Computed values

compound & space group & method & remark & result \\
\hline
KFe2Se3 & Cmcm & r2SCAN & without LO-TO splitting & maximum zone-center phonon frequency (no LO-TO splitting) 313 cm⁻¹ \\
Ca$_3$Si$_2$O$_7$ & P2$_1$/c & r2SCAN & without LO-TO splitting & maximum zone-center phonon frequency (no LO-TO splitting) 1050 cm⁻¹ \\
V$_2$Fe$_3$Ge$_2$ & R3m & r2SCAN & - & specific heat at constant volume at 298 K 0.373 J g⁻¹ K⁻¹ \\
epsilon-TiO & - & r²SCAN+U & - & average linear TEC at T = 1000 K 11.7 ×10⁻⁶ K⁻¹; average linear TEC at T = 1300 K 11.9 ×10⁻⁶ K⁻¹ \\